Simulation summary

Calculations on Ag_{Ir} (site 2 of 3) in Ir5Rh4Co [P4/mmm] (10% Ag) with GGA-PBEsol yield a N(E) within ~0.4 eV of EF of 1.192 states/eV per atom, a spin polarization near EF of -3.71 %, a total spin moment per cell of 3.674 Bohr magnetons and a largest local magnetic moment (spin contribution) of 1.496 Bohr magnetons.
Calculations on a 2D slab of VOF2 [Imm2] (1 layer) with LDA+U yield a largest local magnetic moment (spin contribution) of 1.062 Bohr magnetons.
Calculations on Au_{Pt} (next to 3 Ge, 5 Pt and 2 Si) in Pt6Ge3Si [C2/m] (1 in 18) with PET-MAD-S 1.6 (machine-learned potential) yield a ΔE_sub of 0.94 eV.
With r2SCAN+SOC, we obtain for the (10-11) facet of AgSnBi [R-3m] (11.5 Å film) (remark: doubtful: it includes the strain energy of another functional's geometry) a γ_surf of 0.43 J m⁻².
With LDA+SOC, we obtain for SnWSe4 [P2/m] (remark: doubtful: it includes the strain energy of another functional's geometry) a formation energy referenced to the P-3m1 phases of SnSe2 and WSe2 of 51.41 meV atom⁻¹.
With BLYP, we obtain for In4N2PSb [Amm2] a N(E) within ~0.4 eV of EF of 0.188 states/eV per atom.
Calculations on Y8SbAs3Te4 [R-3m] with MS-B86bl yield a N(E) within ~0.4 eV of EF of 0.360 states/eV per atom.
In the lab, Se (hexagonal, P3121) shows a band gap of 1.75 eV (approximate value, optical). Calculations on Se [C222_1] with HSE06+D3(BJ) yield a calculated VBM–CBM gap of 1.61 eV.
Calculations on the (100) facet of Ir3Co [Imm2] (4.0 Å film) with MACE-MPA-0 (machine-learned potential) yield a γ_surf of 2.64 J m⁻².
With MS1, we obtain for Ir_{Al}^{0} in Ti2Fe2IrRhAl2 [P-4m2] (32-atom cell) (remark: doubtful) a total spin moment per cell of 2 Bohr magnetons.
Calculations on Mo_{Ti} (next to 6 Al, 2 Cu and 4 Ti) in Ti6CuAl5 [Cmmm] (1 in 18) with HSE (remark: doubtful: it includes the strain energy of another functional's geometry) yield a ΔE_sub of 0.08 eV.
Calculations on Cu2MnSiSe4 [I-42m] with r²SCAN yield a unit cell dimension a of 5.640 angstrom and a c-axis lattice parameter of 10.89 angstrom.